DFT results

| Compound | Symmetry | System | Theory | Magnetic moment per atom [μ_B/atom] | experiment |
|---|---|---|---|---|---|
| Ta2VO6 | C2/m | (010) surface, 5.6 Å film | r²SCAN+rVV10 | 0.33 | - |
| Ti2CrIr | Fm-3m | (110) surface, 8.6 Å film | DFT-PBEsol | 0.39 | - |
| Ni3Co | P63/mmc | - | DFT-PBEsol | 0.91 | Co0.25Ni0.75 (alloy, fcc, Fm-3m): saturation moment per atom = 0.876 μB (298 K) |
| (1 0 0)-oriented AgAuMn surface | I4mm, #107 | 5.0 Å thick film | DFT-PBEsol | 1.44 | - |
| AlCrZrC | P-6m2, #187 | - | DFT-PBEsol | 0.31 | - |
| CuNaF₃ | Pnma, #62 | - | HSE12s | 0.20 | - |
| (11-20)-oriented Al₄AgCo₂ surface | R-3m, #166 | 7.0 Å thick film | DFT-PBEsol | 0.24 | - |
| (0 0 1)-oriented AlCr₄Te₈ surface | F-43m, #216 | 11.1 Å thick film | DFT-PBEsol | 0.84 | - |